Calculated properties

According to r2SCAN, boron on the gallium sublattice at the Sb-core 30° Shockley partial dislocation in GaSb [F4̄3m] (Burgers vector 1/6⟨112⟩, line along ⟨110⟩, glide plane (111), core structure: glide set, with its core atoms paired along the line, one defect per 17.3 Å of line) has a distance from B to its nearest atom (in the bulk, charge 0) of 2.37 Å, a Löwdin charge of B (in the bulk, charge 0) of -0.61 e and a relaxation volume (in the bulk, charge 0) of -25.3 Å³.